compound & space group & case & method & remark & result \\
\hline
Pt3NiO8 & - & neutral nickel-on-platinum antisite in a sheet, 36-atom cell & AM05 & - & VBM depth below vacuum 7.21 eV \\
Li2AgBiCl6 & R3 & neutral lithium interstitial, 30-atom cell & HSE06 & - & calculated widest DOS gap near the Fermi level EF 1.859 eV; calculated HOMO-LUMO gap 1.859 eV; total spin magnetic moment of the cell 1 μ_B; maximum local spin moment 0.398 μ_B \\
TaVWSi6 & Fmm2 & (010) face, 4.0 Å film & r²SCAN & - & density of states N(E) averaged over approximately EF ± 0.2 eV 0.942 states/eV per atom \\
Ti2FePt & P4/mmm & zirconium-on-titanium substitution, 1 in 16 & HSE06 & doubtful: it includes the strain energy of another functional's geometry & ΔE_sub 0.27 eV \\
Ca6ZrSe8 & Fm-3m & neutral selenium vacancy (5-fold site), 30-atom cell, from the pure elements & SevenNet-0 (machine-learned potential) & - & formation enthalpy 2.81 eV \\
MgCdZn2Te4 & R3m & - & PET-OMat-S (machine-learned potential) & - & elastic stiffness coefficient c44 13.58 GPa; Hill-averaged Poisson ratio 0.316; longitudinal sound velocity vl (polycrystalline) 3.405 km/s; isotropic aggregate VS 1.766 km/s; Debye temperature (elastic) 184.5 K \\
RuTlF6 & R-3m & (11-20) face, 11.6 Å film & HISS & - & magnetic moment per atom 0.38 μB/atom \\
Ag5Cu4 & P31m & neutral silver vacancy (next to 6 Ag and 6 Cu), 27-atom cell & HSE06 & - & density of states N(E) averaged over approximately EF ± 0.4 eV 0.240 states/eV per atom \\
WMo5C3 & Cm & neutral molybdenum vacancy (site 4 of 5), 36-atom cell & HSE12s & - & density of states N(E) averaged over approximately EF ± 0.4 eV 0.399 states/eV per atom \\
alpha-BiSeO3Cl & - & - & HSE06 & - & calculated widest DOS gap near the Fermi level EF 4.870 eV; calculated HOMO-LUMO gap 4.870 eV \\
CsC2N5 & C2/c & - & r2SCAN+SOC & doubtful & hole effective mass (harmonic mean over directions) 5.653 m₀ \\
Ti2Pt9Ge & P4/mmm & Au substituting for Pt (site 1 of 4), 1 in 18 & MS-PBEl & doubtful: it includes the strain energy of another functional's geometry & ΔE_sub 0.87 eV \\
Au3Ag2 & P4/m & neutral silver-on-gold antisite (next to 8 Ag and 4 Au), 30-atom cell, Au-rich & rSCAN & doubtful: it includes the strain energy of another functional's geometry & formation enthalpy 0.24 eV \\
TaWCr2 & Fm-3m & (110) face, 8.6 Å film & r²SCAN & - & work function 4.78 eV \\
SiN2 & Pa-3 & Bi substituting for Si, 1 in 16 & GGA-PBEsol & - & total spin magnetic moment of the cell 0.997 μ_B; maximum local spin moment 0.141 μ_B \\
Ga6P5Sb & P3m1 & neutral Ga-on-P antisite (site 1 of 5), 48-atom cell, from the pure elements & GGA-PBEsol & doubtful & formation enthalpy 1.36 eV \\